According to r2SCAN+U, MnTcO3 [R3] has a net moment of 0.0 μB/atom.
According to r2SCAN+U, monoclinic MnAl₂SiO₆ [C2, monoclinic] has a density of 3.83 g/cm³.
At the PBE level, tetragonal Re₂Si [I4/mmm, tetragonal] shows a net moment of 0.0 μB/atom.
According to r2SCAN+rVV10, YCI [C2/m] has a density of 5.14 g/cm³, an energy above competing phases of -23 meV/atom, a cohesive energy of 5.56 eV/atom and a states at Fermi level of 0.33 per eV per atom.
According to r2SCAN+U, triclinic Fe₂As₂O₇ [P1, triclinic] has an energy of formation of -1.5 eV/atom.
According to r2SCAN, GdTiTaO6 [P312] has a density of 7.00 g/cm³ and a cohesive energy of 7.17 eV/atom.
According to r2SCAN+rVV10, Ca5Pd3Sb2 [P21/m] (no spin) has an energy of formation of -0.8 eV/atom.
At the r2SCAN+U+rVV10 level, monoclinic RbMnCl₄ [P2₁/c, monoclinic] shows a calculated least direct gap of 1.43 eV.